Calculations on Co5Ir3P4 (P-4m2) with r2SCAN yield an enthalpy of formation of -0.45 eV atom⁻¹.

Calculations on RuIrP (Pnma) with PBEsol yield an enthalpy of formation of -0.35 eV atom⁻¹.

With r2SCAN, we obtain for spinel CdSe4Y2 (Fd-3m) an enthalpy of formation of -1.79 eV atom⁻¹.

With r2SCAN, we obtain for Be3Cu2Ni (P-3m1) an enthalpy of formation of -0.21 eV atom⁻¹.

Calculations on BPrPt3 (P4mm) with r2SCAN yield an enthalpy of formation of -0.95 eV atom⁻¹.

With HSE06+D3, we obtain for LaOI (P4/nmm) an enthalpy of formation of -3.02 eV atom⁻¹.

Calculations on Cs2Mg2O12S3 (P2_13) with r2SCAN+rVV10 yield an enthalpy of formation of -2.17 eV atom⁻¹.

Calculations on EuF3 (Cmcm) with r2SCAN yield an enthalpy of formation of -3.97 eV atom⁻¹. Experiment gives EuF3 (Pnma) a formation enthalpy of -1638 kJ/mol.

With r2SCAN+rVV10, we obtain for Cl6LiNb (R-3) an enthalpy of formation of -1.69 eV atom⁻¹.

With r2SCAN+rVV10, we obtain for Cl2CuRb (R-3m) an enthalpy of formation of -1.35 eV atom⁻¹.

Calculations on BW (I4_1/amd) with r2SCAN yield an enthalpy of formation of 0.83 eV atom⁻¹. As measured, BW (tetragonal, I41/amd) has a formation enthalpy of -66.1 kJ/mol (298 K).

Calculations on BaPt2As2 (P4/mmm) with r2SCAN yield an enthalpy of formation of -0.78 eV atom⁻¹.

Calculations on AgS6TaTi2 (P-31m) with r2SCAN+rVV10 yield an enthalpy of formation of -1.24 eV atom⁻¹.

Calculations on KLi3Nb4O8 (P-3m1) with r2SCAN yield an enthalpy of formation of -2.53 eV atom⁻¹.

Calculations on Ga2O3 (P-3m1) with r2SCAN+rVV10 yield an enthalpy of formation of -1.97 eV atom⁻¹. Experiment gives Ga2O3 (C2/m) a formation enthalpy of -1080 kJ/mol, or -2.24 eV/atom (298 K).

With r2SCAN+rVV10, we obtain for Br3I3La2 (P-6) an enthalpy of formation of -2.03 eV atom⁻¹.

Calculations on Na3TaBr2F6 (P-1) with r2SCAN+rVV10 yield an enthalpy of formation of -2.89 eV atom⁻¹.

Calculations on As2LaNi2 (P4/nmm) with PBE yield an enthalpy of formation of -0.87 eV atom⁻¹.

With r2SCAN, we obtain for Al2BeO4 (Fd-3m) an enthalpy of formation of -3.18 eV atom⁻¹. In experiments on Al2BeO4 (chrysoberyl, Pnma), the formation enthalpy is -2300.8 kJ/mol, or -3.4066 eV/atom (298.15 K).

With r2SCAN, we obtain for ThCr2Si2-type BaRh2As2 (I4/mmm) an enthalpy of formation of -0.94 eV atom⁻¹.

With r2SCAN, we obtain for Ge2LaNi (Cmcm) an enthalpy of formation of -0.81 eV atom⁻¹.

Calculations on BaIr2Si2 (I4/mmm) with PBE yield an enthalpy of formation of -0.80 eV atom⁻¹.

Calculations on LaHfRh2 (Cmcm) with r2SCAN+rVV10 yield an enthalpy of formation of -0.82 eV atom⁻¹.

Calculations on LiAlSi (F-43m) with r2SCAN+rVV10 yield an enthalpy of formation of -0.25 eV atom⁻¹.

Calculations on AgEuP (P6_3/mmc) with r2SCAN yield an enthalpy of formation of -0.90 eV atom⁻¹.

Calculations on AcNPd (P4_2/mmc) with r2SCAN yield an enthalpy of formation of -0.89 eV atom⁻¹.

Calculations on BaCuSi (P6_3/mmc) with PBE yield an enthalpy of formation of -0.28 eV atom⁻¹.

Calculations on InTe2 (C2/m) with r2SCAN+rVV10 yield an enthalpy of formation of -0.26 eV atom⁻¹.

Calculations on scheelite-type CaO4W with PBE yield an enthalpy of formation of -2.66 eV atom⁻¹. In the lab, CaO4W (I41/a) shows a formation enthalpy of -1645.2 kJ/mol (scheelite, 298.15 K).

Calculations on Au2TlP2 (Cmcm) with r2SCAN yield an enthalpy of formation of -0.20 eV atom⁻¹.

Calculations on MgTeO3 (R-3) with HSE06+D3 yield an enthalpy of formation of -1.80 eV atom⁻¹.

With PBE, we obtain for antiperovskite Ba3OSn (Pm-3m) an enthalpy of formation of -1.43 eV atom⁻¹.